DFT results

Calculations on an Al2Hf2O7 gate dielectric on GaAs with DFT-r2SCAN (remark: a learned potential made the glass; this method failed its lab check) yield an insulator density of 6.537 g/cm³ and an insulator's optical permittivity of 3.517.

Calculations on amorphous SiSnO4 on GaN with DFT-r2SCAN (remark: a learned potential made the glass) yield an insulator density of 3.737 g/cm³ and an insulator's optical permittivity of 2.690.

With DFT-r2SCAN, we obtain for amorphous Zr1O1.71N0.19 on monolayer MoS2 (remark: a learned potential made the glass; this method failed its lab check) an insulator density of 5.186 g/cm³ and an insulator's optical permittivity of 4.748.

With DFT-r2SCAN, we obtain for amorphous Mg0.8Si0.2O0.87N0.22 on 4H-SiC (remark: a learned potential made the glass) an insulator density of 2.821 g/cm³ and an insulator's optical permittivity of 3.033.